Simulation summary

| compound | system | theory | remark | result |
|---|---|---|---|---|
| a 4-atom Co cluster on bare IrO2(110) | lowest form found, unreacted with the surface | RPBE | the same calculation in r2SCAN+rVV10 missed its lab check; the thin slab distorts | formation energy per metal atom (reference: bulk metal) 0.72 eV; mean adsorption energy per atom relative to free atoms (positive = exothermic) 3.63 eV; E_2 + E_2 − E_N (adsorbed clusters, N the total number of atoms) 1.23 eV |
| a 4-atom Co cluster on bare rutile TiO2(110) | lowest form found, unreacted with the surface | r2SCAN+rVV10 | this method missed its lab check; depends on the slab's thickness; the reference is hcp Co, though this method puts fcc lower | formation energy per metal atom (reference: bulk metal) 1.65 eV |
| 5-atom Co cluster on CH3-terminated Si(111), with one CH3 per top-layer Si atom | most stable cluster geometry obtained, surface reaction not included | r2SCAN+rVV10 | this method missed its lab check; may include a change of the surface itself; an atom lies within the surface; the lowest form lies wholly beneath the top layer; the reference is hcp Co, though this method puts fcc lower | formation energy per metal atom (reference: bulk metal) 0.96 eV |
| 4-atom Mg cluster on the bare GaN(10-10) surface | most stable cluster geometry obtained, surface reaction not included | DFT-PBEsol | the same calculation in r2SCAN+rVV10 missed its lab check | formation energy per metal atom (reference: bulk metal) -0.01 eV; mean adsorption energy per atom relative to free atoms (positive = exothermic) 1.72 eV; E_2 + E_2 − E_N (adsorbed clusters, N the total number of atoms) 0.29 eV |
| a 6-atom Fe cluster on β-Si3N4(10-10) with 4.5 NH2 and 4.5 NH per nm² | lowest form found, unreacted with the surface | r2SCAN+rVV10 | this method missed its lab check | formation energy per metal atom (reference: bulk metal) 1.97 eV; mean adsorption energy per atom relative to free atoms (positive = exothermic) 2.92 eV |
| a 2-atom Al cluster on monolayer 1T-SnS2 | lowest form found, unreacted with the surface | r2SCAN+rVV10 | this method missed its lab check; rests on an intact structure that is metastable against reacting with the surface | formation energy per metal atom (reference: bulk metal) 1.23 eV; mean adsorption energy per atom relative to free atoms (positive = exothermic) 2.51 eV |
| Pd6 cluster on Pt(111) | most stable cluster geometry obtained, surface reaction not included | RPBE | the same calculation in r2SCAN+rVV10 missed its lab check; this method wrongly makes the bulk metal magnetic | formation energy per metal atom (reference: bulk metal) 0.25 eV |
| Co_6 cluster on the clean m-ZrO2(-111) surface | most stable cluster geometry obtained, surface reaction not included | rev-vdW-DF2 | the same calculation in r2SCAN+rVV10 missed its lab check | formation energy per metal atom (reference: bulk metal) 1.72 eV; mean adsorption energy per atom relative to free atoms (positive = exothermic) 3.45 eV; E_4 + E_2 − E_N (adsorbed clusters, N the total number of atoms) 2.18 eV; E_3 + E_3 − E_N (adsorbed clusters, N the total number of atoms) 2.16 eV |